Compound  Space group  System  Method  Remark  Result
bare Ru(0001)  -  band of the C-H stretch of CH bonded to two C and Ru (4 modes per cell) at the reacting site after the step C5H5* → C5H4* + H* (earlier: Cp is adsorbed alone), 1.0 nm² cell  rev-vdW-DF2  such values missed their lab check in r2SCAN+rVV10; the product may have lower forms  intensity-weighted band center in the harmonic approximation 3074 cm^-1
non-crystalline In–Ga–Zn oxide with [In]:[Ga]:[Zn] = 1:1:4  -  O atom (bonded to 1 Ga and 3 Zn; to 2 Ga and 2 Zn without the defect; 2.33 Å from the defect) at an O vacancy (charge +2; the missing O was bonded to 4 Zn; nearest metals Zn at 1.9 Å, Zn at 2.0 Å, Zn at 2.2 Å, Zn at 2.5 Å and Zn at 3.4 Å)  HSE06 on r²SCAN geometries  such values missed their lab check; a learned potential made the glass; includes a lasting rearrangement of the glass  ¹⁷O quadrupolar coupling constant C_Q -4.03 MHz
oxygen vacancy (V_O) close to the interface of ZnO(11-20) with amorphous Al2O3  -  2.3-Å depth into ZnO relative to interface 1, bonded to 4 Zn atoms  HISS  one site in one model; shallow levels aren't counted  equilibrium trap charge state with the Fermi level at Ev of ZnO 2 e; most stable defect charge when the Fermi energy is at the bottom of the ZnO conduction band 0.00 e
wurtzite AlN  -  substitutional titanium on the aluminum site next to substitutional hafnium on the aluminum site, charge -1, spin 3/2, about C1 symmetry, nucleus: Al with 4 N at 1.82 to 1.91 Å, 3.12 Å from the atom with the most spin  PBEsol on HSE06 geometries  the ground state is unsure; the isotropic part lacks core polarization  isotropic ²⁷Al HFCC 13.6 MHz; axial part b of the aluminum-27 hyperfine interaction (A∥ = A_iso + 2b) 0.70 MHz
amorphous oxide of In and Ga in the atomic ratio 1:5  -  In atom (bonded to 6 O at 2.11 to 2.35 Å), quenched structure 4, no defects  LAK on r²SCAN geometries  such values missed their lab check, which had only other elements; a learned potential made the glass  ¹¹⁵In C_Q 176 MHz
rearranged bare-surface C54-TiSi2(001) with 5.1 F atoms per nm² adsorbed  -  1.57 nm² surface cell  r²SCAN+rVV10  a rebuilt layer, which a real surface needn't reach  q_F from Bader charge analysis, averaged over added F with 1 Ti in the first coordination shell -0.65 e; average F–Ti bond length of added F bonded to 1 Ti 1.778 Å
adsorbed AlH(CH3)2I on the Al/Cu-terminated (001) facet of the η2 phase of CuAl (lattice parameters a > c > b)  -  -  RPBE//rev-vdW-DF2  the same calculation in rev-vdW-DF2 missed its lab check  formation energy relative to Al(s), CH4(g), HI(g) and H2(g) -0.69 eV
MoP  P-6m2  bismuth diffusing by the vacancy mechanism, P sublattice, paired with V_P, rich limits at the elemental references or the onset of spontaneous vacancy formation, other compounds not considered  optB86b-vdW on r²SCAN geometries  the same calculation in r2SCAN missed its lab check; diffusion in real samples may be far faster  Q with thermal equilibrium vacancies (Mo-rich limit) 4.11 eV; Q with thermal equilibrium vacancies (P-rich limit) 5.48 eV
interstitial C atom close to the interface between Al2O3 and 4H-SiC(0001)  -  2.8 Å into the amorphous Al2O3 from interface 1, the Si face, (0001), of 4H-SiC against Al2O3, bonded to 1 Al + 2 O at charge +2, bonded to 2 Al + 1 H + 1 O at charge -2  DFT-HSE06  one site in one model; a metastable level; its depth differs with its charge; this method missed its lab check; includes rebonding  fixed-geometry +2 → +1 level above the valence-band edge of 4H-SiC 2.76 eV; Franck-Condon shift in the final state of the +2 → +1 charge transition 1.65 eV; ΔQ (+2/+1) 3.9 amu^½ Å
SiO2/Si3N4 stack  -  added Se atom (bonded to 1 N at 1.93 Å and 2 Si at 2.34 to 2.72 Å; 5.3 Å into the amorphous Si3N4 from the interface) at an N dangling bond (backed by two Si) with Se in place of the N (charge +2; 5.3 Å into the amorphous Si3N4 from the interface) in a stack  DFT-HSE06  one small model of the interface  ground-state Se partial charge from intrinsic atomic orbitals 0.18 e
wurtzite GaN  P63mc  Fe on Ga's site next to S on N's site, charge +1, spin 5/2, about C3v symmetry, nucleus: N with 1 Fe at 1.93 Å and 3 Ga at 1.94 to 1.96 Å, 1.93 Å from the atom with the most spin, mean of 3 alike  DFT-HSE06  -  l = 1 component of the spin population in the atom's PAW sphere 0.113 electrons
a-InGaZnO4 at a low density of 5.24 g/cm³  -  metal atom (of those within 4 Å) whose 1s level changes most at an O vacancy (charge +2)  HSE06 ΔSCF on r²SCAN geometries  not checked against measurements; a learned potential made the glass; without the cell's charged background, about 0.2 eV higher per unit of positive charge; some sites aren't minima in HSE06; most sites include a lasting rearrangement of the glass  avg. ΔBE(Zn 2p) (21 Zn sites, vs. mean Zn BE of the defect-free film) 0.63 eV; Zn 2p XPS binding-energy shift from the element's average in the defect-free film (lowest of 21 sites occupied by Zn) -0.80 eV; highest Zn 2p core-level shift among 21 Zn sites, relative to the mean Zn 2p binding energy of the defect-free film 1.35 eV; Zn 2p core-level shift (CLS) averaged over the 12 sites with 3 O as bonded neighbours and referenced to the mean Zn binding energy in the defect-free film 0.85 eV
titanium ad-atom on a free-standing TiS3 sheet one layer thick  -  -  dielectric-dependent range-separated hybrid r²SCAN  depends on the cell's size; such values missed their lab check  charge-state transition level (2+/1+) referenced to the VBM 0.19 eV; charge-state transition level (2+/1+) under the CBM 1.31 eV; (+2/+1) charge transition level relative to the vacuum level -5.83 eV
Ni3Si  Pm-3m  sodium interstitial  optB86b-vdW on r²SCAN geometries  not checked against measurements; it pushes an atom of Ni off its site  E_sol(Na) vs. bulk Na 5.64 eV
glassy WO3  -  reaction W-O + H2O → W-OH + H-O of one molecule with one W-O bond, at one 1.69 Å bond picked as typical, with the attacked W bonded to 5 O, and the leaving O to 1 W, with the molecule beside it, before it reacts  r²SCAN+rVV10  a learned potential made the glass; its cells are open ones, with large voids  partial charge of the attacked tungsten from Bader analysis 3.02 e; Bader effective charge of the departing O atom -0.81 e; atoms-in-molecules (AIM) net charge of the molecule's oxygen -1.29 e; AIM charge on the hydrogen atom being transferred 0.67 e
Li atom dissolved interstitially in amorphous Ni60Nb40  -  relaxed from the largest voids, site-averaged  DFT-r2SCAN  not checked against measurements; a learned potential made the glass; some hops don't start from their lowest state  solution energy at the easiest hop's saddle against bulk Li 1.98 eV
gaseous HfCl(OEt)  -  name: chloro(ethoxo)hafnium  G0W0@ωB97X-D3(BJ)//ωB97X-D3(BJ)  not checked against measurements; the spin-orbit correction may lower a closed shell slightly too much  binding energy of occupied level 7, counted from the highest, with levels of like energy grouped 15.0 eV; binding energy of occupied level 8, counted from the highest, with levels of like energy grouped 16.6 eV; binding energy of occupied level 9, counted from the highest, with levels of like energy grouped 20.8 eV; binding energy of occupied level 10, counted from the highest, with levels of like energy grouped 24.1 eV; binding energy of occupied level 11, counted from the highest, with levels of like energy grouped 24.3 eV; binding energy of occupied level 12, counted from the highest, with levels of like energy grouped 30.7 eV
Ge-I  -  single vacancy next to boron on a lattice site, spin state with total moment 1 μB for defect charge 0 and 0 μB for defect charge -1  HISS  the spin is unsure; a lower electronic state was found; the pair isn't bound at some charges; other motions may carry the capture; such barriers missed their lab check, and real ones can be far lower  Marcus barrier for electron capture in charge state 0 0.26 eV
antipolar orthorhombic (Pbca) HfO2 doped with 12.5 cat.% La, charge-compensated by oxygen vacancies on 3.12% of the O sites  -  εxx = εyy = -2% referred to the polar phase's (111) plane, this phase's own lowest-energy orientation, one SQS realization, Hf28La4O62  r²SCAN+rVV10  -  cell volume per cation 33.67 Å³; σin-plane, mean (+ tensile, − compressive) -6.4 GPa
baddeleyite (ZrO2)  -  substitutional titanium on the zirconium site next to substitutional nitrogen on the oxygen site, charge +2, spin 1/2, on the O site with 3 Zr at a mean 2.09 Å, about C1 symmetry, nucleus: Zr with 6 O at 2.05 to 2.27 Å and 1 N at 2.37 Å, 2.37 Å from the atom with the most spin  DFT-HSE06  hardly checked against measurements for such a metal; the isotropic part lacks core polarization  b(⁹¹Zr) (axial hf coupling, A∥ = a + 2b) 0.37 MHz
the aqueous cleavage of the Si-O bond of SiF3-OHf(OH)3 (a cluster model of a silicate of Hf) by OH⁻  -  3 further explicit waters, etchant at 1 mol/L, associative path  PBE0-D3(BJ)/SMD//B3LYP-D4  this method missed its lab check; includes the metal's uptake of water; the metal may hold too few waters; forms with a further bridge, which can be much lower, were left out  Int3 adduct free energy vs. free reactants (25 °C) -69.8 kJ mol⁻¹; G(TS4) − G(separated reactants) for Si-O cleavage at 25 °C -37.5 kJ mol⁻¹; Gibbs free energy change from the separated reactants to the product complex at 25 °C -70.0 kJ mol⁻¹
N2H4 adsorbed on the hydroxylated (0001) surface of wurtzite ZnO with 5.6 bridging OH per nm²  -  non-dissociative adsorption, θ = 0.92 nm⁻²  ωB97M-V//r²SCAN+rVV10  not checked against measurements; the slab has an unscreened polarization field; a bond of the surface opens  E_slab+ads − E_slab − E_ads,free -1.56 eV
H3O⁺-assisted Si–O bond cleavage by HF in the low-k organosilicate cluster model Si(OSiH3)2(CH3)-OSiH3 in aqueous solution  -  1 M pre-complexed etchant, +3 explicit H2O, associative route  ωB97M-V/SMD//B3LYP-D4  this method missed its lab check  largest free energy barrier at 25 °C measured from the reactants or any preceding minimum 85.3 kJ mol⁻¹; common logarithm of the transition-state theory (TST) rate per bond per second with 1 molar pre-associated etchant at 25 °C -2.2
amorphous Ga-Zn oxide (Ga:Zn = 1:5)  -  Zn atom (bonded to 4 O; 3.69 Å from the defect) at interstitial H (charge +1; as a hydroxyl; nearest metals Zn at 2.4 Å, Zn at 2.5 Å, Zn at 2.6 Å, Zn at 2.6 Å and Ga at 2.8 Å)  DFT-r2SCAN  not checked against measurements; a learned potential made the glass; without the cell's charged background, about 0.2 eV higher per unit of positive charge; with the core hole its sign may differ  Zn 1s binding energy shift without final-state effects, relative to the Zn average in the defect-free film -0.07 eV; defect-induced initial-state shift in the Zn 1s binding energy of the same atom -0.22 eV